[r²SCAN+rVV10] monoclinic I4 K2 Rb1 Tl1 (P2/m, #10): conduction-band density-of-states effective mass = 0.76 m_e, Nc at 300 K = 1.7e+19 per cm³, energy separation to the next conduction band = 0.60 eV, hole effective mass mh* = 3.1 m_e, effective hole mass for density of states calculations = 5.3 m_e, NV (300 K) = 3e+20 per cm³